* PH2* dissociation to PH* + H* on the IrAl(110) surface exposing both Al and Ir: RPBE//rev-vdW-DF2 (remark: the saddle is mainly another motion than the bond's breaking) barrier height from the adsorbed reactant to the transition state 0.74 eV
* isolated neutral Mg–Te diatomic system, classical trajectories on the repulsive branch of the lowest potential curve found, at the stated c.m. energy: scalar-relativistic MP2 (remark: not checked against measurements; the basis may hold a barely bound electron too tightly) momentum transfer cross-section σ_mt at a collision energy of 3000 eV 0.545 Å²
* zincblende InP (F-43m, cubic), Te_P center: HSE (remark: this method missed its lab check) max. stable charge state q 1 e, lowest stable defect charge state 0.00 e
* Hf in place of Zr at the 180° domain wall on (100) in polar orthorhombic (Pca21) Hf0.5Zr0.5O2, with the tetragonal pattern kept and the polar layers in register, cations ordered in planes that alternate along c, charge 0, defect at (0.5, 0, 0.5) of the non-polar parent's cell, one defect per 51 Å² of wall, wall moving with oxygen staying in its cation tetrahedron: r2SCAN+rVV10 (remark: not checked against measurements; depends on the cell's width) pristine-wall migration barrier for the same area of wall 0.281 eV
* substitutional Ta at the Si site 0.6 Å below the Co/Si-terminated CoSi(100) surface: RPBE on rescaled rev-vdW-DF2 geometries (remark: the same calculation in rev-vdW-DF2 missed its lab check on pure metals; the clean slab may be magnetic) substitution energy E_sub (Ta on the Si site, elemental solid reference states) 0.85 eV
* indium zinc oxide (amorphous, 1 In per 1 Zn), O atom (neighbours Zn at 1.92 Å (which has 4 O), Zn at 2.02 Å (4 O), Zn at 2.07 Å (4 O), In at 2.16 Å (5 O)), undefected host, quenched structure no. 1, broadening width 1 eV, energies corrected to reproduce the experimental peak in ZnO: r2SCAN with a full core hole (remark: not checked against measurements; a learned potential made the glass) O K-edge absorption cross section at the 1st of 2 peaks 1.17 Mb, peak absorption cross section at the oxygen K edge (2nd peak out of 2) 0.70 Mb
* [WO(HO2)(O2)2(H2O)]- in aqueous media, distorted pentagonal bipyramidal, singlet, ligand bound by 5 O, protonated at O; ligand, in any protonation state: peroxide: ωB97M-V/SMD//B3LYP-D4 with no outer waters (remark: a structure keeps a stray imaginary mode) W charge in Knizia's intrinsic atomic orbital scheme 2.04 e, average O2 ligand charge (IAO) -0.97 e, partial charge of the coordinated HO2 group in the intrinsic atomic orbital basis -0.52 e, oxo oxygen partial charge from intrinsic atomic orbital analysis -0.68 e, net charge of the inner-sphere water molecule in the intrinsic atomic orbital basis 0.10 e, net atomic charge of the most positive H from IAO population analysis 0.427 e
* α-quartz SiO2 (P3221, trigonal), Cr_Si center, most stable geometry for each charge state: DD-r2SCAN (remark: the supercell may bias an open shell's anisotropy; not checked against measurements) rate of change of the formation energy with equibiaxial tensile strain in (001), charge -1, Fermi level at the top of the valence band -88 meV/%, strain derivative of the defect formation energy for uniaxial stress along [100] (tensile strain positive), charge state -1, E_F at the VBM, minimum over defect orientations -56 meV/%, formation energy change per unit tensile strain under [100] uniaxial stress, highest value over orientations, q = -1, E_F at the valence band maximum 0 meV/%